At the r2SCAN meta-GGA level, La2NiSi [R3m] (on the lattice of La2NiGa) shows a ρph(300 K) in the ab plane of 98.62 micro-ohm cm, a ρph(300 K) along c of 91.60 micro-ohm cm, a λep of 0.405 and an electron mean free path λ (300 K) of 3.743 nm.
According to DFT (PBEsol), AlScN2 [C2/m] (-3% biaxial strain in the (100) plane) has an average volume per atom of 9.4 Å3/atom.